Computed values

Task: estimate the a dielectric-dependent hybrid+SOC result for SrZrO3/LaSc0.75In0.25O3 on SrZrO3(001).
Answer: valence-band edge of SrZrO₃ above that of LaSc₀.₇₅In₀.₂₅O₃ -0.569 eV, computed band gap Eg of SrZrO₃ 5.925 eV and computed band gap Eg of LaSc₀.₇₅In₀.₂₅O₃ 6.322 eV

Q: What does HSE06+SOC give for a Zn₀.₉₃₇₅Mg₀.₀₆₂₅S₀.₆₈₇₅Te₀.₃₁₂₅/Ge heterostructure, strained to Ge (110)?
A: The valence-band edge of Zn₀.₉₃₇₅Mg₀.₀₆₂₅S₀.₆₈₇₅Te₀.₃₁₂₅ above that of Ge is -1.203 eV, the computed band gap Eg of Zn₀.₉₃₇₅Mg₀.₀₆₂₅S₀.₆₈₇₅Te₀.₃₁₂₅ is 2.024 eV and the computed band gap Eg of Ge is 0.716 eV.

Task: estimate the a dielectric-dependent hybrid+SOC result for a β-AlGaO₃/β-Ga₂O₃ heterostructure, strained to β-Al₁.₅In₀.₂₅Ga₀.₂₅O₃ (010) (remark: this method failed a lab check: barrier for holes).
Answer: valence-band edge of β-AlGaO₃ above that of β-Ga₂O₃ -0.011 eV

Q: What does HSE06+SOC give for Al0.75Ga0.25P0.6875Sb0.3125/In0.4375Al0.5625P on GaAs(001)?
A: The valence-band edge of Al₀.₇₅Ga₀.₂₅P₀.₆₈₇₅Sb₀.₃₁₂₅ above that of In₀.₄₃₇₅Al₀.₅₆₂₅P is 0.729 eV and the computed band gap Eg of Al₀.₇₅Ga₀.₂₅P₀.₆₈₇₅Sb₀.₃₁₂₅ is 1.488 eV.

Task: estimate the HSE06+SOC result for a Zn₀.₉₃₇₅Mg₀.₀₆₂₅S₀.₃₁₂₅Se₀.₆₈₇₅/Ge heterostructure, strained to GaAs (110).
Answer: valence-band edge of Zn₀.₉₃₇₅Mg₀.₀₆₂₅S₀.₃₁₂₅Se₀.₆₈₇₅ above that of Ge -1.712 eV, computed band gap Eg of Zn₀.₉₃₇₅Mg₀.₀₆₂₅S₀.₃₁₂₅Se₀.₆₈₇₅ 2.463 eV and computed band gap Eg of Ge 0.711 eV

Q: What does a dielectric-dependent hybrid+SOC give for a KNbO₃/PbHfO₃ heterostructure, strained to PbHfO₃ (001)?
A: The valence-band edge of KNbO₃ above that of PbHfO₃ is -0.469 eV, the computed band gap Eg of KNbO₃ is 2.670 eV and the computed band gap Eg of PbHfO₃ is 3.484 eV.

Task: estimate the a dielectric-dependent hybrid+SOC result for a β-AlGaO₃/β-Al₀.₂₅Ga₁.₇₅O₃ heterostructure, strained to β-Al₀.₂₅Ga₁.₇₅O₃ (001) (remark: this method failed a lab check: barrier for holes).
Answer: valence-band edge of β-AlGaO₃ above that of β-Al₀.₂₅Ga₁.₇₅O₃ -0.085 eV

Task: estimate the HSE06+SOC result for ZnO/Cd0.1875Zn0.8125O on Mg0.3125Zn0.6875O(0001) (remark: this method failed a lab check: barrier for holes).
Answer: valence-band edge of ZnO above that of Cd₀.₁₈₇₅Zn₀.₈₁₂₅O -0.098 eV

Q: What does HSE06+SOC give for a MgS₀.₈₁₂₅Se₀.₁₈₇₅/In₀.₂₅Al₀.₇₅As heterostructure, strained to GaAs (110)?
A: The valence-band edge of MgS₀.₈₁₂₅Se₀.₁₈₇₅ above that of In₀.₂₅Al₀.₇₅As is -2.277 eV, the computed band gap Eg of MgS₀.₈₁₂₅Se₀.₁₈₇₅ is 4.115 eV and the computed band gap Eg of In₀.₂₅Al₀.₇₅As is 1.662 eV.

Q: What does a dielectric-dependent hybrid+SOC give for a β-Al₀.₇₅In₀.₅Ga₀.₇₅O₃/β-Al₀.₂₅Ga₁.₇₅O₃ heterostructure, strained to β-Ga₂O₃ (010) (remark: this method failed a lab check: barrier for holes)?
A: The valence-band edge of β-Al₀.₇₅In₀.₅Ga₀.₇₅O₃ above that of β-Al₀.₂₅Ga₁.₇₅O₃ is 0.016 eV.

Task: estimate the a dielectric-dependent hybrid+SOC result for a SrGeO₃/LaAlO₃ heterostructure, strained to LaAlO₃ (001).
Answer: valence-band edge of SrGeO₃ above that of LaAlO₃ -0.058 eV, computed band gap Eg of SrGeO₃ 2.620 eV and computed band gap Eg of LaAlO₃ 5.680 eV

Q: What does a dielectric-dependent hybrid+SOC give for a SrHf₀.₂₅Ti₀.₇₅O₃/BaTiO₃ heterostructure, strained to BaTiO₃ (001)?
A: The valence-band edge of SrHf₀.₂₅Ti₀.₇₅O₃ above that of BaTiO₃ is -0.258 eV, the computed band gap Eg of SrHf₀.₂₅Ti₀.₇₅O₃ is 3.686 eV and the computed band gap Eg of BaTiO₃ is 3.187 eV.

Q: What does a dielectric-dependent hybrid+SOC give for a LaScO₃/K₀.₅Ag₀.₅TaO₃ heterostructure, strained to K₀.₅Ag₀.₅TaO₃ (001)?
A: The valence-band edge of LaScO₃ above that of K₀.₅Ag₀.₅TaO₃ is -0.203 eV, the computed band gap Eg of LaScO₃ is 6.209 eV and the computed band gap Eg of K₀.₅Ag₀.₅TaO₃ is 3.584 eV.

Task: estimate the a dielectric-dependent hybrid+SOC result for a Sr₀.₅Pb₀.₅Zr₀.₅Hf₀.₅O₃/KNbO₃ heterostructure, strained to KNbO₃ (001).
Answer: valence-band edge of Sr₀.₅Pb₀.₅Zr₀.₅Hf₀.₅O₃ above that of KNbO₃ 0.793 eV, computed band gap Eg of Sr₀.₅Pb₀.₅Zr₀.₅Hf₀.₅O₃ 3.928 eV and computed band gap Eg of KNbO₃ 2.889 eV

Q: What does a dielectric-dependent hybrid+SOC give for a β-Al₀.₂₅In₀.₅Ga₁.₂₅O₃/β-Al₀.₂₅In₀.₂₅Ga₁.₅O₃ heterostructure, strained to β-Al₀.₂₅In₀.₂₅Ga₁.₅O₃ (010) (remark: this method failed a lab check: barrier for holes)?
A: The valence-band edge of β-Al₀.₂₅In₀.₅Ga₁.₂₅O₃ above that of β-Al₀.₂₅In₀.₂₅Ga₁.₅O₃ is 0.111 eV.

Q: What does a dielectric-dependent hybrid+SOC give for a β-Al₁.₂₅In₀.₅Ga₀.₂₅O₃/β-Al₀.₅Ga₁.₅O₃ heterostructure, strained to β-Al₀.₅Ga₁.₅O₃ (−201) (remark: this method failed a lab check: barrier for holes)?
A: The valence-band edge of β-Al₁.₂₅In₀.₅Ga₀.₂₅O₃ above that of β-Al₀.₅Ga₁.₅O₃ is 0.174 eV.

Q: What does HSE06+SOC give for an In₀.₀₆₂₅Al₀.₉₃₇₅As₀.₄₃₇₅Sb₀.₅₆₂₅/CdSe heterostructure, strained to CdSe (110)?
A: The valence-band edge of In₀.₀₆₂₅Al₀.₉₃₇₅As₀.₄₃₇₅Sb₀.₅₆₂₅ above that of CdSe is 1.066 eV, the computed band gap Eg of In₀.₀₆₂₅Al₀.₉₃₇₅As₀.₄₃₇₅Sb₀.₅₆₂₅ is 1.440 eV and the computed band gap Eg of CdSe is 1.387 eV.

Q: What does a dielectric-dependent hybrid+SOC give for a BaTiO₃/SrSnO₃ heterostructure, strained to PrScO₃ (001)?
A: The valence-band edge of BaTiO₃ above that of SrSnO₃ is 1.001 eV, the computed band gap Eg of BaTiO₃ is 3.127 eV and the computed band gap Eg of SrSnO₃ is 4.331 eV.

Q: What does a dielectric-dependent hybrid+SOC give for a SrZr₀.₅Ti₀.₅O₃/CaZr₀.₇₅Ti₀.₂₅O₃ heterostructure, strained to SrTiO₃ (001)?
A: The valence-band edge of SrZr₀.₅Ti₀.₅O₃ above that of CaZr₀.₇₅Ti₀.₂₅O₃ is 0.166 eV, the computed band gap Eg of SrZr₀.₅Ti₀.₅O₃ is 4.705 eV and the computed band gap Eg of CaZr₀.₇₅Ti₀.₂₅O₃ is 5.051 eV.

Q: What does a dielectric-dependent hybrid+SOC give for a β-Al₁.₅Ga₀.₅O₃/β-Al₀.₇₅Ga₁.₂₅O₃ heterostructure, strained to β-Al₀.₇₅Ga₁.₂₅O₃ (010) (remark: this method failed a lab check: barrier for holes)?
A: The valence-band edge of β-Al₁.₅Ga₀.₅O₃ above that of β-Al₀.₇₅Ga₁.₂₅O₃ is -0.157 eV.

Task: estimate the HSE06+SOC result for a ZnSe/In₀.₃₇₅Al₀.₄₃₇₅Ga₀.₁₈₇₅P heterostructure, strained to Ge (110).
Answer: valence-band edge of ZnSe above that of In₀.₃₇₅Al₀.₄₃₇₅Ga₀.₁₈₇₅P -0.273 eV, computed band gap Eg of ZnSe 2.319 eV and computed band gap Eg of In₀.₃₇₅Al₀.₄₃₇₅Ga₀.₁₈₇₅P 2.166 eV

Task: estimate the HSE06+SOC result for an Al₀.₆₈₇₅Ga₀.₃₁₂₅N/Al₀.₀₆₂₅Ga₀.₉₃₇₅N heterostructure, strained to GaN (0001) (remark: this method failed a lab check: barrier for holes).
Answer: valence-band edge of Al₀.₆₈₇₅Ga₀.₃₁₂₅N above that of Al₀.₀₆₂₅Ga₀.₉₃₇₅N -0.357 eV

Task: estimate the HSE06+SOC result for a Ge₀.₉₃₇₅Sn₀.₀₆₂₅/ZnSe heterostructure, strained to Ge₀.₉₃₇₅Sn₀.₀₆₂₅ (110).
Answer: valence-band edge of Ge₀.₉₃₇₅Sn₀.₀₆₂₅ above that of ZnSe 1.596 eV, computed band gap Eg of Ge₀.₉₃₇₅Sn₀.₀₆₂₅ 0.482 eV and computed band gap Eg of ZnSe 2.219 eV

Q: What does HSE06+SOC give for a GaN/Al₀.₃₇₅Ga₀.₆₂₅N heterostructure, strained to Al₀.₃₇₅Ga₀.₆₂₅N (0001) (remark: this method failed a lab check: barrier for holes)?
A: The valence-band edge of GaN above that of Al₀.₃₇₅Ga₀.₆₂₅N is 0.328 eV.

Task: estimate the HSE06+SOC result for an InAs/MgSe₀.₈₁₂₅Te₀.₁₈₇₅ heterostructure, strained to InAs (110).
Answer: valence-band edge of InAs above that of MgSe₀.₈₁₂₅Te₀.₁₈₇₅ 1.293 eV, computed band gap Eg of InAs 0.300 eV and computed band gap Eg of MgSe₀.₈₁₂₅Te₀.₁₈₇₅ 2.889 eV

Task: estimate the HSE06+SOC result for an Al₀.₁₂₅Ga₀.₈₇₅N/Al₀.₅₆₂₅Ga₀.₄₃₇₅N heterostructure, strained to GaN (10−10) (remark: this method failed a lab check: barrier for holes).
Answer: valence-band edge of Al₀.₁₂₅Ga₀.₈₇₅N above that of Al₀.₅₆₂₅Ga₀.₄₃₇₅N 0.267 eV

Q: What does HSE06+SOC give for a Cd₀.₅₆₂₅Mg₀.₄₃₇₅Te/InSb heterostructure, strained to InSb (110)?
A: The valence-band edge of Cd₀.₅₆₂₅Mg₀.₄₃₇₅Te above that of InSb is -1.049 eV, the computed band gap Eg of Cd₀.₅₆₂₅Mg₀.₄₃₇₅Te is 1.929 eV and the computed band gap Eg of InSb is 0.077 eV.

Q: What does HSE06+SOC give for a Zn₀.₈₇₅Cd₀.₁₂₅S₀.₁₂₅Se₀.₈₇₅/Al₀.₅₆₂₅Ga₀.₄₃₇₅As heterostructure, strained to GaAs (110)?
A: The valence-band edge of Zn₀.₈₇₅Cd₀.₁₂₅S₀.₁₂₅Se₀.₈₇₅ above that of Al₀.₅₆₂₅Ga₀.₄₃₇₅As is -0.711 eV, the computed band gap Eg of Zn₀.₈₇₅Cd₀.₁₂₅S₀.₁₂₅Se₀.₈₇₅ is 2.223 eV and the computed band gap Eg of Al₀.₅₆₂₅Ga₀.₄₃₇₅As is 1.943 eV.

Q: What does HSE06+SOC give for Hg0.3125Cd0.6875S/InP on InP(110)?
A: The valence-band edge of Hg₀.₃₁₂₅Cd₀.₆₈₇₅S above that of InP is -0.582 eV, the computed band gap Eg of Hg₀.₃₁₂₅Cd₀.₆₈₇₅S is 1.473 eV and the computed band gap Eg of InP is 1.384 eV.

Task: estimate the a dielectric-dependent hybrid+SOC result for a KTaO₃/BiSc₀.₅Lu₀.₅O₃ heterostructure, strained to KTaO₃ (001).
Answer: valence-band edge of KTaO₃ above that of BiSc₀.₅Lu₀.₅O₃ -1.045 eV, computed band gap Eg of KTaO₃ 3.775 eV and computed band gap Eg of BiSc₀.₅Lu₀.₅O₃ 3.617 eV

Q: What does a dielectric-dependent hybrid+SOC give for a β-Al₀.₂₅Ga₁.₇₅O₃/β-Al₀.₇₅Ga₁.₂₅O₃ heterostructure, strained to β-Al₀.₂₅Ga₁.₇₅O₃ (010) (remark: this method failed a lab check: barrier for holes)?
A: The valence-band edge of β-Al₀.₂₅Ga₁.₇₅O₃ above that of β-Al₀.₇₅Ga₁.₂₅O₃ is 0.004 eV.

Q: What does HSE06+SOC give for a Zn₀.₃₇₅Mg₀.₆₂₅S/AlP₀.₈₁₂₅Sb₀.₁₈₇₅ heterostructure, strained to Ge (110)?
A: The valence-band edge of Zn₀.₃₇₅Mg₀.₆₂₅S above that of AlP₀.₈₁₂₅Sb₀.₁₈₇₅ is -1.868 eV, the computed band gap Eg of Zn₀.₃₇₅Mg₀.₆₂₅S is 3.757 eV and the computed band gap Eg of AlP₀.₈₁₂₅Sb₀.₁₈₇₅ is 1.595 eV.